tetragonal Ti-V-Pd compound TiVPd (#129)
functional: r2SCAN
reflectivity for light of wavelength 450 nm: 53 %
reflectivity for light of wavelength 550 nm: 56 %
reflectivity for light of wavelength 633 nm: 57 %
reflectivity for light of wavelength 650 nm: 57 %

orthorhombic Sc-Zr-Ir compound Sc2ZrIr (#63)
functional: r2SCAN
reflectivity for light of wavelength 450 nm: 46 %
reflectivity for light of wavelength 550 nm: 53 %
reflectivity for light of wavelength 633 nm: 54 %
reflectivity for light of wavelength 650 nm: 54 %

tetragonal Y-Mg-Al compound Y5MgAl4 (#123)
functional: r2SCAN
reflectivity for light of wavelength 450 nm: 58 %
reflectivity for light of wavelength 550 nm: 60 %
reflectivity for light of wavelength 633 nm: 61 %
reflectivity for light of wavelength 650 nm: 61 %

Mg2GaSn2 (Cmc21)
functional: r2SCAN
reflectivity for light of wavelength 450 nm: 80 %
reflectivity for light of wavelength 550 nm: 80 %
reflectivity for light of wavelength 633 nm: 80 %
reflectivity for light of wavelength 650 nm: 80 %

tetragonal La-Ag-In compound La2AgIn (#123)
functional: r2SCAN
reflectivity for light of wavelength 450 nm: 56 %
reflectivity for light of wavelength 550 nm: 56 %
reflectivity for light of wavelength 633 nm: 58 %
reflectivity for light of wavelength 650 nm: 58 %

hexagonal calcium rhodium gallium silicide (CaRh3GaSi) (#187)
functional: r2SCAN
reflectivity for light of wavelength 450 nm: 52 %
reflectivity for light of wavelength 550 nm: 66 %
reflectivity for light of wavelength 633 nm: 63 %
reflectivity for light of wavelength 650 nm: 63 %

cubic W-Al compound WAl (#227)
functional: r2SCAN
reflectivity for light of wavelength 450 nm: 44 %
reflectivity for light of wavelength 550 nm: 56 %
reflectivity for light of wavelength 633 nm: 63 %
reflectivity for light of wavelength 650 nm: 63 %

La2Ir9Al16 (Immm)
functional: r2SCAN
reflectivity for light of wavelength 450 nm: 44 %
reflectivity for light of wavelength 550 nm: 46 %
reflectivity for light of wavelength 633 nm: 49 %
reflectivity for light of wavelength 650 nm: 49 %

tetragonal Mo-Ni compound Mo2Ni (#139)
functional: r2SCAN
reflectivity for light of wavelength 450 nm: 61 %
reflectivity for light of wavelength 550 nm: 62 %
reflectivity for light of wavelength 633 nm: 65 %
reflectivity for light of wavelength 650 nm: 65 %

orthorhombic Sr-Ag-Al compound Sr2Ag5Al5 (#38)
functional: r2SCAN
reflectivity for light of wavelength 450 nm: 58 %
reflectivity for light of wavelength 550 nm: 61 %
reflectivity for light of wavelength 633 nm: 59 %
reflectivity for light of wavelength 650 nm: 59 %

tetragonal La-Pt-Ga-Al compound LaPt2GaAl (#119)
functional: r2SCAN
reflectivity for light of wavelength 450 nm: 38 %
reflectivity for light of wavelength 550 nm: 54 %
reflectivity for light of wavelength 633 nm: 66 %
reflectivity for light of wavelength 650 nm: 68 %

orthorhombic Ta-Nb compound Ta7Nb5 (#65)
functional: r2SCAN
reflectivity for light of wavelength 450 nm: 48 %
reflectivity for light of wavelength 550 nm: 43 %
reflectivity for light of wavelength 633 nm: 49 %
reflectivity for light of wavelength 650 nm: 54 %

trigonal La-Mg-Cu compound La2MgCu3 (#164)
functional: r2SCAN
reflectivity for light of wavelength 450 nm: 47 %
reflectivity for light of wavelength 550 nm: 58 %
reflectivity for light of wavelength 633 nm: 59 %
reflectivity for light of wavelength 650 nm: 58 %

rhombohedral Sc8CP3S3 (#166)
functional: r2SCAN
reflectivity for light of wavelength 450 nm: 33 %
reflectivity for light of wavelength 550 nm: 27 %
reflectivity for light of wavelength 633 nm: 20 %
reflectivity for light of wavelength 650 nm: 19 %

rhombohedral calcium nickel iridium boride (Ca3Ni6IrB2) (#166)
functional: r2SCAN
reflectivity for light of wavelength 450 nm: 50 %
reflectivity for light of wavelength 550 nm: 53 %
reflectivity for light of wavelength 633 nm: 59 %
reflectivity for light of wavelength 650 nm: 59 %

LaCu6Ga4 (P-6m2)
functional: r2SCAN
reflectivity for light of wavelength 450 nm: 49 %
reflectivity for light of wavelength 550 nm: 62 %
reflectivity for light of wavelength 633 nm: 68 %
reflectivity for light of wavelength 650 nm: 69 %

BaRh2BiSb (P21/m)
functional: r2SCAN
reflectivity for light of wavelength 450 nm: 36 %
reflectivity for light of wavelength 550 nm: 48 %
reflectivity for light of wavelength 633 nm: 51 %
reflectivity for light of wavelength 650 nm: 52 %

tetragonal neptunium copper germanide (NpCu2Ge2) (#139)
functional: r2SCAN
reflectivity for light of wavelength 450 nm: 47 %
reflectivity for light of wavelength 550 nm: 49 %
reflectivity for light of wavelength 633 nm: 51 %
reflectivity for light of wavelength 650 nm: 52 %

La4IrPtI2 (P2/m)
functional: r2SCAN+rVV10
reflectivity for light of wavelength 450 nm: 26 %
reflectivity for light of wavelength 550 nm: 27 %
reflectivity for light of wavelength 633 nm: 38 %
reflectivity for light of wavelength 650 nm: 41 %

hexagonal dihafnium sulfide (#194)
functional: r2SCAN
reflectivity for light of wavelength 450 nm: 47 %
reflectivity for light of wavelength 550 nm: 49 %
reflectivity for light of wavelength 633 nm: 51 %
reflectivity for light of wavelength 650 nm: 51 %

tetragonal platinum indium telluride (Pt5InTe) (#123)
functional: r2SCAN
reflectivity for light of wavelength 450 nm: 55 %
reflectivity for light of wavelength 550 nm: 67 %
reflectivity for light of wavelength 633 nm: 66 %
reflectivity for light of wavelength 650 nm: 66 %

tetragonal Mg-Zr-Cu compound MgZr2Cu2 (#127)
functional: r2SCAN
reflectivity for light of wavelength 450 nm: 53 %
reflectivity for light of wavelength 550 nm: 54 %
reflectivity for light of wavelength 633 nm: 58 %
reflectivity for light of wavelength 650 nm: 58 %

hexagonal Mg-Zn-Bi compound Mg14ZnBi (#187)
functional: r2SCAN
reflectivity for light of wavelength 450 nm: 87 %
reflectivity for light of wavelength 550 nm: 86 %
reflectivity for light of wavelength 633 nm: 86 %
reflectivity for light of wavelength 650 nm: 85 %

tetragonal La-Ag-Au-Al compound La2Ag3AuAl4 (#115)
functional: r2SCAN
reflectivity for light of wavelength 450 nm: 54 %
reflectivity for light of wavelength 550 nm: 54 %
reflectivity for light of wavelength 633 nm: 53 %
reflectivity for light of wavelength 650 nm: 53 %